First-principles data

Mg3ZrCu8 in P3m1, Co substituting for Cu (site 1 of 4), 1 in 24; r²SCAN; energy of substitution 0.66 eV
Mg5PbNb2Ir8 in #123, long dopant–dopant distance; r²SCAN (remark: doubtful); pair interaction energy (negative = attractive) 0.749 eV
CdZn3S2Te2 in #156, substitutional antimony impurity at the tellurium site (site 1 of 2), substituted fraction x = 1/8; HSE06; theoretical HOMO-LUMO energy gap ΔE_HL 0.000 eV
HfSe in #109; mBJ (remark: doubtful: the gap is so narrow that the bands may be crossed or inverted); theoretical band gap 0.08 eV
NiCu3 in #187; HSE06 (remark: doubtful: the run may have ended in a false, metastable or unconverged electronic or spin state); density of states within about 0.2 eV of the Fermi energy 0.299 states/eV per atom; spin polarisation near the Fermi level -21.56 %; highest spin moment of any atom 0.667 μB
Ti2ZnAl in #123; MS1; density of states within about 0.2 eV of the Fermi energy 0.878 states/eV per atom; average Fermi velocity 2.951 10⁵ m/s
SrPtGe in #198, (001)-oriented surface, 13.2 Å thick film; r²SCAN; density of states within about 0.2 eV of the Fermi energy 0.368 states/eV per atom
cubic MgO2, substitutional beryllium impurity at the oxygen site, 12.5% Be substitution; HSE06; lattice parameter along the a axis 4.984 Å; average distance from the dopant atom to the nearest neighboring atom 1.377 Å; ΔV_atom/V_atom 9.382 %
HfZrMoZn in #216; PET-OMAD-S (machine-learned potential); formation enthalpy -0.16 eV per atom
MgZn2-type CaCd2, (10-10)-oriented surface, 15.4 Å thick film; v2-sregTM; density of states within about 0.2 eV of the Fermi energy 0.543 states/eV per atom
MgLa2Co2 in P4/mbm, (100) surface, 10.9 Å film; HSE06; electron work function 2.15 eV
Nb2WCN2 in #187, neutral missing niobium atom, cell size N_atoms = 24; r²SCAN; average nearest-neighbor outward relaxation at the defect site 0.073 Å; largest displacement magnitude among host-lattice atoms 0.229 Å
BaGa4Al3 in P4/mmm; LDA; formation enthalpy -0.27 eV per atom
CsNa2TaSe3S in #8; MACE-MPA-0 (machine-learned potential); formation enthalpy -1.12 eV per atom
Y2CoIn2 in #12; GGA-PBEsol; formation enthalpy -0.42 eV per atom
Zn4SSe3 in P3m1, (11-20) surface, 5.9 Å film; r²SCAN; surface energy γ 0.42 J/m²
Mg8La in I4/mmm, (110) surface, 20.3 Å film; optB88-vdW; density of states within about 0.2 eV of the Fermi energy 0.490 states/eV per atom
CdHg4Zn3S8 in #156, neutral missing mercury atom (site 2 of 4), 48-site supercell, all Δμ = 0 relative to the elemental phases; PET-OMat-S (machine-learned potential); formation enthalpy 1.88 eV
Hf6Ta2C5N3 in #6; HSE06; density of states within about 0.4 eV of the Fermi energy 0.222 states/eV per atom
Ti2NbCN2 in #139, (110)-oriented surface, 8.6 Å thick film; HSE12; density of states within about 0.2 eV of the Fermi energy 0.284 states/eV per atom
PtNi8 in #139, (100)-oriented surface, 7.5 Å thick film; r²SCAN; net magnetic moment μ 0.73 Bohr magnetons per atom
Sc4FeAl3 in P4/mmm, (110) surface, 6.8 Å film; GGA-PBEsol; electron work function 3.99 eV
Nb4B2SnAs in #187, substitutional vanadium impurity at the niobium site (site 1 of 2), substituted fraction x = 1/16; GGA-PBEsol; density of states within about 0.4 eV of the Fermi energy 0.362 states/eV per atom
PdAuIn2 in #225, (110)-oriented surface, 9.4 Å thick film; r2SCAN+rVV10; electron work function 4.50 eV